Task: estimate the r2SCAN+rVV10, with independent particles result for Ag7Te3Se [Cm].
Answer: k (film, λ = 365 nm) 1.41 and optical constant n of the film at a wavelength of 365 nm 3.14

Q: What does r2SCAN, with independent particles give for SnCu4Mn [F-43m]?
A: The k (film, λ = 365 nm) is 2.84 and the optical constant n of the film at a wavelength of 365 nm is 1.82.

Q: What does r2SCAN, with independent particles give for AlZnTa [Amm2]?
A: The k (film, λ = 365 nm) is 2.53 and the optical constant n of the film at a wavelength of 365 nm is 2.78.

Task: estimate the r2SCAN, with independent particles result for Co4Ca3Ge4 [I-43m].
Answer: k (film, λ = 365 nm) 2.11 and optical constant n of the film at a wavelength of 365 nm 2.35

Q: What does r2SCAN+rVV10 with the gap of HSE06, with independent particles give for CoSO4F [P-1]?
A: The k (film, λ = 365 nm) is 1.01 and the optical constant n of the film at a wavelength of 365 nm is 2.38.

Q: What does r2SCAN, with independent particles give for GaHfCu2 [P63/mmc]?
A: The k (film, λ = 365 nm) is 2.72 and the optical constant n of the film at a wavelength of 365 nm is 2.87.

Q: What does r2SCAN, with independent particles give for Ga2Ti4CN [P-3m1]?
A: The k (film, λ = 365 nm) is 2.39 and the optical constant n of the film at a wavelength of 365 nm is 2.54.

Q: What does r2SCAN, with independent particles give for Ho3PS2 [Immm]?
A: The k (film, λ = 365 nm) is 0.75 and the optical constant n of the film at a wavelength of 365 nm is 2.40.